Simulation summary

When the reaction [C6H5N]H* + Hf(NMe2)4 → [C6H5N]Hf(NMe2)3* + HNMe2 (Hf(NMe2)4 = tetrakis(dimethylamido)hafnium) at a full inhibitor layer of aniline (bound by aniline + OH* → C6H6N* + H2O; 4.6 per nm²), less one molecule per cell, on hydroxylated monoclinic HfO2(-111) surface with 2.3 terminal and 2.3 bridging OH groups per nm² (cell footprint 1.31 nm², gas pressure set to 10 Pa) is calculated with transition-state theory on HSE06-D3(BJ)//r2SCAN+rVV10 (remark: not checked against measurements; from a constrained structure, not a true saddle; with estimated vibrations), the log k (base 10, k in s⁻¹) for the surface reaction from the adsorbed state at 250 °C is -32.4.